Calculated properties

We ran r²SCAN+D3(BJ) on the (001) surface of CdAs2 in P41212 (20.6 Å film) and found that its surface energy is 0.48 J/m2.
When a tetragonal Ca<sub>4</sub>BiTe<sub>2</sub>Br(100) slab in #139 (12.5 Å thin film) is calculated with GAM (remark: doubtful: it includes the strain energy of another functional's geometry), the surface energy is 0.23 J/m2.
We ran HSE06 on the (111) surface of Hf2Rh6C in Fm-3m (13.7 Å film) (remark: doubtful: it includes the strain energy of another functional's geometry) and found that its surface energy is 2.51 J/m2.
We ran r2SCAN on a cubic Ni<sub>4</sub>CuSe<sub>8</sub>(001) slab in #216 (4.9 Å thin film) and found that its surface energy is 0.32 J/m2.
We ran MACE-MPA-0 (machine-learned potential) on the (001) surface of ReSeTe in F-43m (15.3 Å film) and found that its surface energy is 0.39 J/m2.
When a monoclinic Sr<sub>6</sub>N<sub>2</sub>OF<sub>3</sub>(010) slab in #12 (11.1 Å thin film) is calculated with SevenNet-0 (machine-learned potential), the surface energy is 0.65 J/m2.
When a trigonal Rh<sub>2</sub>Al<sub>3</sub>(0001) slab in #164 (10.2 Å thin film) is calculated with SevenNet-0 (machine-learned potential), the surface energy is 1.36 J/m2.
We ran HSE06 on a tetragonal IrPt<sub>3</sub>(100) slab in #129 (6.9 Å thin film) (remark: doubtful: it includes the strain energy of another functional's geometry) and found that its surface energy is 2.25 J/m2.